DFT results

| compound | system | theory | remark | quadrupole coupling C_Q of ¹⁷O [MHz] |
|---|---|---|---|---|
| amorphous InGaZnO4 with a low mass density of 5.24 g cm⁻³ | O atom (bonded to 1 Ga and 2 Zn; 3.95 Å from the defect) at an O vacancy (charge 0; the missing O was bonded to 2 In and 2 Zn; nearest metals In at 1.8 Å, In at 2.2 Å, Zn at 2.5 Å and Zn at 2.6 Å) | LAK on r2SCAN geometries | such values missed their lab check; a learned potential made the glass | 4.17 |